Simulation summary

| Compound | Case | Functional | Result |
|---|---|---|---|
| Ge(110), with one H on each top Ge atom | etch step (*Ge)(*GeH)2Ge(OH) + H2O(g) → (*GeH)2Ge(OH)2 + *GeH (H2O breaking the Ge-Ge back bond), 1.36 nm² cell | r2SCAN+rVV10 | ZPE(adsorbed reactant state) − ZPE(separated reactants) 0.07 eV; change in zero-point energy from the separated reactants to the product -0.02 eV |
| bare monoclinic HfO2(-111) | reaction Ti(OiPr)4 → Ti(OiPr)3* + OiPr* (dissociative adsorption), 1.31 nm² cell | r2SCAN+rVV10 | change in the pre-reaction adsorption energy on including ZPE 0.02 eV; zero-point vibrational energy (ZPVE) correction to the reaction energy of the product relative to the separated reactants 0.01 eV |
| bare Si(100), with buckled dimers (p(2×2)) | reaction AlEt3 → AlEt2* + Et* (dissociative adsorption), 1.18 nm² cell | r2SCAN+rVV10 | vibrational zero-point contribution to the adsorption energy ΔE_ads in the pre-reaction complex -0.02 eV; zero-point energy correction to ΔE_rxn (separated reactants → product) 0.06 eV |
| α-cristobalite SiO2(101) surface with a single-silanol density of 4.9 nm⁻² | reaction O-SiMe3* + Zr(NMe2)4 → O-Zr(NMe2)3* + SiMe3(NMe2) (inhibitor's displacement; following O-H* + SiMe3(NMe2) → O-SiMe3* + HNMe2; the grafted Si is bonded to one O of the surface), surface supercell of 1.63 nm² | r2SCAN+rVV10 | change in the pre-reaction adsorption energy on including ZPE 0.00 eV |